Computed values

Crystal	Symmetry	Case	Theory	Remark	Result	lab value
monoclinic Ni₄GeSi₃	#6	-	PBE	-	ΔE_f -0.45 eV per atom	-
monoclinic B₈N₇P	#6	+0.8% uniaxial strain parallel to [010]	PET-MAD-S 1.6 (machine-learned potential)	-	atomic volume 6.6 A^3/atom	-
Pb5SSeTe3	I4mm	+1.6% uniaxial strain along [001]	PBE	-	atomic volume 33.3 A^3/atom	-
tetragonal CdMnTe₂	#123	at the lattice parameters of CdZnTe₂	PBEsol	-	average nearest-neighbor distance 2.917 Å; average distance from the Mn site to its 6 nearest neighbors 2.917 Å	-
trigonal Cu₂ScGaO₄	#164	-	r2SCAN	-	electron effective mass m* 0.49 m0	-
tetragonal Mn₂ReCSn	#123	-0.5% isotropic strain within the (001) plane	MACE-MPA-0 (machine-learned potential)	-	atomic volume 12.7 A^3/atom	-
monoclinic ZrNbNO₃	#4	-	PBEsol	-	electron effective mass m* 2.41 m0	-
orthorhombic CoCuGe₂	#31	-	PET-OMat-S (machine-learned potential)	-	ΔE_f -0.05 eV per atom	-
WMo3S4Te4	Pm	+1.5% biaxial strain in the (001) plane, other dimensions held	LDA	-	calculated band gap 0.00 eV	-
Zr2Rh	I4/mcm	-	PBEsol	without LO-TO splitting	ω_max(Γ) 207 cm⁻¹	-
monoclinic La₂MnPdSi₂	#14	-	PBE	-	largest atomic spin magnetic moment 2.990 μB	-
Hf8C3N3	C2/m	+2% biaxial strain in the (001) plane, other dimensions held	r2SCAN	-	calculated band gap 0.00 eV	-
Zn2Te3O8	C2/c	+3% biaxial strain in the (001) plane	PBEsol	-	electron effective mass m* 1.08 m0	-
tetragonal NbBi	#109	+0.8% isotropic strain within the (001) plane	PBE	-	atomic volume 23.4 A^3/atom	-
orthorhombic Pd	#63	-	PBE	doubtful: it includes the strain energy of another functional's geometry	energy relative to fcc 142.8 meV per atom	-
trigonal InGaAl₄N₆	#156	+0.8% isotropic strain within the (112̄0) plane	PBEsol	-	electron effective mass m* 0.29 m0	-
HfPtS4	P2/m	-	r2SCAN+D3(BJ)	-	ΔE_f -1.11 eV per atom	-
Zn2As2O7	C2/m	on the lattice of Zn2V2O7	PBE	-	average nearest-neighbor distance 1.772 Å; average distance from the As site to its 4 nearest neighbors 1.729 Å	-
W2PtGe5	P4/mmm	-	PBEsol	-	ΔE_f 0.39 eV per atom	-
tetragonal La₆ZnSnC₂	#123	-	PBEsol	-	average DOS within approximately ±0.2 eV of the Fermi level 0.949 states/eV per atom	-
monoclinic WMoO₄	#8	P = 1.5 GPa	PBE+D3(BJ)	-	atomic volume 11.2 A^3/atom	-
hexagonal Al₄B₄N₄As₃P	#187	+3% isotropic strain within the (0001) plane	PBE+D3(BJ)	-	frequency of the lowest Γ-point optical mode (negative values denote imaginary frequencies) 45.31 cm⁻¹	-
cubic NbTi	#221	-	PBE	-	density ρ 6.697 g/cc; average nearest-neighbor distance 2.830 Å; lattice parameter a 3.268 Å; average distance from the Ti site to its 8 nearest neighbors 2.830 Å	-
HfO2	P42/nmc	-2% uniaxial strain along [001]	PBEsol	-	lattice parameter a 3.573 Å; c lattice constant 5.041 Å; density ρ 10.86 g/cc; average nearest-neighbor distance 2.076 Å; d_min(Hf–first shell) 2.076 Å; longest Hf bond length in the first coordination shell 2.309 Å	unstrained HfO2 (phase not stated): density 10.108 g/cm³ (X-ray diffraction)